compound & system & theory & remark & result \\
\hline
gaseous WO2Cl⁺ & singlet, cation of: chlorodioxotungsten & ωB97X-D3(BJ) & - & Hirshfeld atomic charge of W 1.25 e; Hirshfeld charge on each O atom -0.17 e; Hirshfeld atomic charge of Cl 0.10 e \\
low quartz (SiO2) & Ge(Si), charge -1, spin 1/2, about C1 symmetry, nucleus: O with 1 Si at 1.58 Å and 1 Ge at 1.81 Å, 1.81 Å from the atom with the most spin & r2SCAN on HSE06 geometries & a lower, rearranged state exists & ¹⁷O quadrupolar coupling constant CQ -5.85 MHz; Voronoi spin population of the atom 0.024 electrons \\